Calculated properties

Within HSE06, Ga₂BiSb (space group P4̄m2) (periodic 4/4 multilayer) is found to have a computed band gap of 0.0 eV.
Mn₂Co₂SiGe (space group P6̄m2) (periodic 1/1 multilayer) was studied in HSE06, where its computed band gap equals 0.0 eV.
Ba₆SnGeO₂ (space group P4/mmm) (periodic 1/1 multilayer) was studied in SOGGA, where its computed band gap equals 0.0 eV.
Mg₄SSe₃ (space group I4̄2m) was studied in TASK, where its computed band gap equals 5.0 eV.
Within PBEsol, Li₂Cd₂Ag (space group P4/n) (periodic 2/2 multilayer) is found to have a computed band gap of 0.0 eV.
Within HSE06, lautite (CuAsS) (space group Pnma) (remark: doubtful) is found to have a computed band gap of 0.6 eV.
Within HSE06, Zr₃Ti₃CN₂ (space group P31m) (periodic 1/1 multilayer) is found to have a computed band gap of 0.0 eV.
Within HSE06, MgZnC (space group F4̄3m) (periodic 1/1 multilayer) is found to have a computed band gap of 1.6 eV.
Sc₂AsBi (space group R3̄m) was studied in PBEsol, where its computed band gap equals 0.0 eV.
SnPbSb2O4ICl (space group Cm) (2 + 2 superlattice) was studied in HSE06, where its computed band gap equals 2.7 eV.
BaLi2O2 (space group I41/amd) was studied in HSE06, where its computed band gap equals 4.3 eV.
Zn₄S₂TeSe (space group P222₁) (periodic 2/2 multilayer) was studied in RS-DDH, where its computed band gap equals 2.4 eV.